DFT results

When tetragonal Li-Zn-Ga-Al compound LiZn2GaAl (I-4m2) is calculated with PET-MAD-S 1.6 (machine-learned potential) (remark: doubtful: the cell is unstable against strain in DFT), the bulk modulus is 61 GPa.
We ran HSE06 on hexagonal strontium rhodium phosphide SrRhP (P-6m2) and found that its bulk modulus is 92 GPa.
We ran SOGGA on tetragonal calcium scandium tantalum oxide Ca2ScTaO6 (P4/mmm) and found that its bulk modulus is 169 GPa.
We ran PET-OMat-S (machine-learned potential) on CaAuSb (P63mc) and found that its bulk modulus is 45 GPa.
When cubic magnesium lanthanum oxide MgLa3O (Pm-3m) is calculated with vdW-DF3-opt2, the bulk modulus is 60 GPa.
We ran SevenNet-l3i5 (machine-learned potential) on tetragonal W-Cu-Al compound WCu4Al3 (I4/mmm) and found that its bulk modulus is 154 GPa.
We ran PBEsol on Sc4AsSb2Bi (P2/m) and found that its bulk modulus is 75 GPa.
When hexagonal Ni-Cu-Sn compound Ni3CuSn2 (P6/mmm) is calculated with SevenNet-l3i5 (machine-learned potential), the bulk modulus is 120 GPa.
We ran PBEsol on hexagonal calcium silver antimonide CaAgSb (P63mc) and found that its bulk modulus is 58 GPa.
When hexagonal lanthanum iridium germanide LaIrGe (P-6m2) is calculated with PBEsol, the bulk modulus is 108 GPa.
We ran HSE06+D3(BJ) on monoclinic F8MgO2PV (Cm) (remark: doubtful: the cell is unstable against strain in DFT) and found that its bulk modulus is 19 GPa.
We ran LDA on orthorhombic Cd3HgSSe3 (Amm2) and found that its bulk modulus is 67 GPa.
When trigonal S2Te2VW (P3m1) is calculated with rVV10, the bulk modulus is 46 GPa.
When rhombohedral copper aluminum tin oxide CuAlSn2O6 (R3) is calculated with HSE06, the bulk modulus is 182 GPa.
When tetragonal Zr-Cu-In compound Zr4Cu3In (P4/mmm) is calculated with SevenNet-0 (machine-learned potential), the bulk modulus is 116 GPa.
When trigonal NbS3TeV (P3m1) is calculated with rVV10, the bulk modulus is 49 GPa.
When Ca3MnC4 (C2/m) is calculated with PBEsol, the bulk modulus is 69 GPa.
We ran vdW-DF on tetragonal AgLiMgSe4Ti (I-4) and found that its bulk modulus is 34 GPa.
We ran PET-OMAD-S (machine-learned potential) on monoclinic Al3GaS4Te2 (Cm) and found that its bulk modulus is 29 GPa.
When tetragonal AsBe2Li2P (P4mm) is calculated with PET-OMAD-S (machine-learned potential), the bulk modulus is 61 GPa.
When tetragonal sodium cadmium gallium selenide NaCd2GaSe4 (I-4) is calculated with PBEsol, the bulk modulus is 44 GPa.
When tetragonal SbSiTi (P4/nmm) is calculated with PBEsol, the bulk modulus is 121 GPa.
We ran PET-OMAD-S (machine-learned potential) on triclinic magnesium hafnium zirconium nitride Mg3Hf4Zr2N3 (P-1) and found that its bulk modulus is 101 GPa.
We ran PBEsol on CaLa2GeO (P4/mmm) and found that its bulk modulus is 74 GPa.